We ran SevenNet-0 (machine-learned potential) on a neutral N vacancy (site 4 of 4) in Zr3Ti4N7 (C2/m) (42-atom cell, from the pure elements) and found that its defect formation energy is 3.1 eV. When a neutral As-on-Ga antisite (site 3 of 5) in Ga5AlAs6 (P3m1) (36-atom cell, from the pure elements) is calculated with r2SCAN meta-GGA (remark: doubtful: it includes the strain energy of another functional's geometry), the defect formation energy is 2.3 eV. We ran SCAN on a neutral silicon vacancy defect (Vac_{Si}) (site 1 of 2) in monoclinic GeSi₃O₈ (No. 12) (36-atom supercell, referenced to the pure elements) (remark: doubtful: it includes the strain energy of another functional's geometry) and found that its defect formation energy is 15.4 eV. We ran r2SCAN meta-GGA on a neutral palladium vacancy defect (Vac_{Pd}) in cubic intermetallic MnFePd₆ (No. 225) (32-atom supercell, referenced to the pure elements) (remark: doubtful: it includes the strain energy of another functional's geometry) and found that its defect formation energy is 1.7 eV. We ran SevenNet-l3i5 (machine-learned potential) on a neutral nitrogen-on-chlorine antisite defect (N_{Cl}) in monoclinic H₁₂CrN₄Cl₂I (No. 12) (40-atom supercell, referenced to the pure elements) (remark: doubtful: it relaxed to a cell whose proportions differ from the given one's by over 8%) and found that its defect formation energy is 3.8 eV. We ran r2SCAN+rVV10 on a neutral nickel-on-sulfur antisite defect (Ni_{S}) in tetragonal nickel sulfide Ni₃S₄ (No. 141) (28-atom supercell, Ni-rich conditions) and found that its defect formation energy is 1.4 eV. When a neutral carbon interstitial (Cᵢ) in epsilon-Fe₃N (24-atom supercell, Fe-rich conditions) is calculated with MACE-MPA-0 (machine-learned potential), the defect formation energy is 0.1 eV. We ran r2SCAN meta-GGA on a neutral Cu interstitial in Ge9Si (R3m) (40-atom cell, Si-rich) (remark: doubtful: it includes the strain energy of another functional's geometry) and found that its defect formation energy is 1.8 eV. We ran DFT-LDA on a neutral F vacancy in Mg3FCl5 (P3m1) (36-atom cell, from the pure elements) (remark: doubtful: it includes the strain energy of another functional's geometry) and found that its defect formation energy is 6.8 eV. When a neutral Si vacancy in NbSi2 (P3212) (27-atom cell, Nb-rich) is calculated with DFT (PBEsol), the defect formation energy is 1.9 eV. We ran PBE+D3(BJ) on a neutral molybdenum vacancy defect (Vac_{Mo}) (next to 3 S, 1 Se and 2 Te) in monoclinic Mo₄S₃Se₄Te (No. 6) (24-atom supercell, referenced to the pure elements) and found that its defect formation energy is 4.6 eV. When a neutral copper vacancy defect (Vac_{Cu}) in monoclinic intermetallic CuAl₃ (No. 12) (48-atom supercell, Cu-rich conditions) is calculated with r2SCAN meta-GGA, the defect formation energy is 0.9 eV. We ran r2SCAN meta-GGA on a neutral selenium-on-sulfur antisite defect (Se_{S}) in tetragonal Zn₂SSe (No. 115) (32-atom supercell, referenced to the pure elements) and found that its defect formation energy is 0.3 eV. We ran DFT (PBEsol) on a neutral copper interstitial (Cuᵢ) in WZ AlAs (36-atom supercell, Al-rich conditions) and found that its defect formation energy is 1.8 eV. We ran DFT-LDA on a neutral aluminum vacancy defect (Vac_{Al}) (4-fold site) in rhombohedral Al₂NP (No. 160) (-1.5% biaxial strain in the (0001) plane of the ordered structure, 28-atom supercell, referenced to the pure elements) (remark: doubtful: it includes the strain energy of another functional's geometry) and found that its defect formation energy is 1.3 eV. We ran DFT (PBE) on a neutral P-on-In antisite (site 6 of 6) in In2PAs (Pm) (24-atom cell, from the pure elements) (remark: doubtful: it includes the strain energy of another functional's geometry) and found that its defect formation energy is 1.8 eV. When a neutral tantalum vacancy defect (Vac_{Ta}) in rhombohedral AlTaCSi (No. 160) (28-atom supercell, referenced to the pure elements) is calculated with DFT (PBEsol), the defect formation energy is 3.7 eV. We ran DFT (PBE) on a neutral niobium vacancy defect (Vac_{Nb}) in orthorhombic titanium niobium molybdenum silicide TiNb₂MoSi₈ (No. 21) (24-atom supercell, referenced to the pure elements) (remark: doubtful: it includes the strain energy of another functional's geometry) and found that its defect formation energy is 3.0 eV. We ran DFT-LDA on a neutral arsenic vacancy defect (Vac_{As}) in hexagonal K₅AuPAs (No. 186) (32-atom supercell, referenced to the pure elements) and found that its defect formation energy is 2.6 eV. When a neutral sulfur-on-selenium antisite defect (S_{Se}) (site 4 of 4) in trigonal WSSe (No. 156) (36-atom supercell, referenced to the pure elements) is calculated with DFT-LDA (remark: doubtful: it includes the strain energy of another functional's geometry), the defect formation energy is -0.7 eV. We ran r2SCAN meta-GGA on a neutral copper vacancy defect (Vac_{Cu}) in cubic Laves phase MgCu₂ (24-atom supercell, Cu-rich conditions) and found that its defect formation energy is 1.2 eV. When a neutral S interstitial in MnS (I-4m2) (32-atom cell, Mn-rich) is calculated with revPBE (remark: doubtful: it includes the strain energy of another functional's geometry), the defect formation energy is 3.1 eV. When a neutral boron vacancy defect (Vac_{B}) (site 2 of 3) in hexagonal molybdenum boride MoB₂ (No. 194) (48-atom supercell, B-rich conditions) is calculated with r2SCAN meta-GGA, the defect formation energy is 0.4 eV. We ran rev-vdW-DF2 on a neutral hydrogen interstitial (Hᵢ) in hexagonal niobium sulfide NbS₂ (No. 194) (24-atom supercell, Nb-rich conditions) (remark: doubtful: it includes the strain energy of another functional's geometry) and found that its defect formation energy is -0.3 eV. We ran PBE+D3 on a neutral silicon self-interstitial (Siᵢ) in cubic Si₄C₃Ge (No. 215) (64-atom supercell, referenced to the pure elements) (remark: doubtful: it includes the strain energy of another functional's geometry) and found that its defect formation energy is 2.4 eV. We ran DFT (PBEsol) on a neutral cadmium vacancy defect (Vac_{Cd}) in defect chalcopyrite CdGa₂Se₄ (biaxially strained by +3% in the (001) plane, supercell of 35 atoms, pure-element chemical potentials) and found that its defect formation energy is 3.2 eV. We ran DFT (PBE) on a neutral nitrogen vacancy defect (Vac_{N}) (site 2 of 3) in rhombohedral Zr₆CN₃ (No. 146) (30-atom supercell, referenced to the pure elements) and found that its defect formation energy is 3.6 eV. We ran DFT (PBEsol) on a neutral Mg-on-Li antisite in LiMgH3 (R3c) (70-atom cell, from the pure elements) (remark: doubtful: it includes the strain energy of another functional's geometry) and found that its defect formation energy is 2.0 eV. We ran DFT (PBE) on a neutral Si vacancy in stishovite (SiO2) (P42/mnm) (24-atom cell, Si-rich) (remark: doubtful: it includes the strain energy of another functional's geometry) and found that its defect formation energy is 13.1 eV. When a neutral oxygen self-interstitial (Oᵢ) in orthorhombic CrOCl (No. 59) (24-atom supercell, referenced to the pure elements) is calculated with optB88-vdW (remark: doubtful: it includes the strain energy of another functional's geometry), the defect formation energy is 0.5 eV. We ran PET-OMat-S+D3(BJ) (machine-learned potential) on a neutral zirconium-on-zinc antisite defect (Zr_{Zn}) in rhombohedral zinc zirconium oxide ZnZrO₃ (No. 161) (40-atom supercell, referenced to the pure elements) and found that its defect formation energy is -2.0 eV. When a neutral selenium vacancy defect (Vac_{Se}) (site 1 of 7) in trigonal Hf₃TaSe₇Te (No. 156) (36-atom supercell, referenced to the pure elements) is calculated with rev-vdW-DF2 (remark: doubtful: it includes the strain energy of another functional's geometry), the defect formation energy is 3.9 eV.